DFT results

When CoTiGe (P-62m) (+0.8% biaxial strain in the (0001) plane) is calculated with MACE-MPA-0 (machine-learned potential), the volume is 13.9 Å³ per atom.
We ran PET-OMAD-S+D3(BJ) (machine-learned potential) on brookite TiO₂ (+3% uniaxial strain along [010], other dimensions held) and found that its energy relative to the unstrained cell is 8.443 meV/atom and its uniaxial stress, positive in tension is 8.596 GPa.
We ran DFT (LDA) on MoNbAs₂ (Pmm2) (+3% biaxial strain in the (010) plane) and found that its density of states within about 0.2 eV of the Fermi level is 0.463 states/eV per atom and its mean Fermi velocity is 3.400 10⁵ m/s.
We ran PBE+D4 on TlCsBr₃ (Pm-3m) and found that its density of states within about 0.2 eV of the Fermi level is 0.232 states/eV per atom.
We ran DFT (LDA) on monoclinic ZrO2 (P21/c) (+3% biaxial strain in the (001) plane, other dimensions held) and found that its hole mass (harmonic mean over directions) is 2.154 m_e.
We ran DFT-r2SCAN on InMg (Pm-3m) and found that its density of states within about 0.2 eV of the Fermi level is 0.380 states/eV per atom and its mean Fermi velocity is 14.49 10⁵ m/s.
When Ge₂Si (C2/m) (at 8 GPa) is calculated with HSE06@PBE, the calculated band gap is 0.97 eV.
We ran SevenNet-0 (machine-learned potential) on BaSrHfSnO6 (P4/nmm) and found that its lowest optical phonon at the zone centre (negative if imaginary) is -119.8 cm⁻¹.
When Ti₂ZrPb₃O₉ (P4mm) (+2.4% uniaxial strain along [001]) is calculated with DFT-PBE, the volume is 14.7 Å³ per atom.
We ran DFT-PBEsol on Mg₂Na₂CS (P4mm) (+1.5% biaxial strain in the (001) plane, other dimensions held) and found that its hole mass (harmonic mean over directions) is 0.847 m_e, its energy relative to the unstrained cell is 2.576 meV/atom and its mean in-plane stress, positive in tension is 1.522 GPa.
We ran revPBE on Sr2ZrHfO6 (P4/mmm) (at 8 GPa) and found that its calculated smallest direct gap is 3.797 eV.
When alpha-BeO (+1% biaxial strain in the (0001) plane) is calculated with DFT-PBE, the energy relative to the unstrained cell is 3.938 meV/atom and the mean in-plane stress, positive in tension is 6.841 GPa.
We ran DFT-r2SCAN on MoFe₆O₁₂ (P1) and found that its magnetic moment is 0.00 μB per atom.
We ran DFT-r2SCAN on ZnHgS₂ (P3m1) (at 2 GPa) and found that its volume is 22.0 Å³ per atom.
We ran DFT-PBE on TlLuSSe (R3m) (remark: doubtful) and found that its formation energy is -1.41 eV per atom.
We ran DFT-PBEsol on an isolated sheet of LaLuTe₆ (+2.4% biaxial strain in its plane) (remark: doubtful) and found that its density of states within about 0.2 eV of the Fermi level is 0.309 states/eV per atom.